Calculated properties

[r²SCAN, against HSE06's band edges] BaO4Tm2 (Cmcm), H in an interstitial position (H_i) (remark: 4f levels left out): defect's donor level, below the conduction-band bottom = 0.67 eV, defect's acceptor level, above the valence-band top = 3.75 eV, defect's deepest level, from the nearer band edge = 0.67 eV, formation energy of interstitial H⁺ at the valence-band top, from H2 gas = -2.32 eV